Simulation summary

Within HSE06-D3(BJ)//r2SCAN+rVV10, the reaction MoH2(C5H5)* + H2 → MoH3(C5H5)* + H* (with that H on an atom that held the fragment) on methylated amorphous SiO2 (a model of SiOCH), with 2.8 Si-CH3 and 1.4 OH per nm², carrying the product of O-H* + MoCp2H2 → O-MoH2(C5H5)* + CpH (1.45 nm² cell) (remark: not checked against measurements; one patch of a glass that a learned potential made; the slab may have a lower form) is found to have an activation barrier (from the adsorbed state) of 1.40 eV, a transition-state energy (relative to the separated reactants) of 1.13 eV and a reaction energy (from the separated reactants to the adsorbed products) of 1.02 eV.
The reaction C2H2N3* + H2 → triazole + H* at a full inhibitor layer of 1,2,4-triazole (bound by triazole → C2H2N3* + ½ H2; 5.6 per nm²) on bare TiN(100) slab (A = 1.78 nm² per cell) was studied in rev-vdW-DF2//r2SCAN+rVV10 (remark: r2SCAN+rVV10 missed its lab check on layers' densities and losses), where its reaction energy (from the separated reactants to the adsorbed products) equals 0.77 eV, its reaction energy (from the separated reactants to the separated products) equals 1.84 eV and its desorption energy of the gaseous product equals 1.06 eV.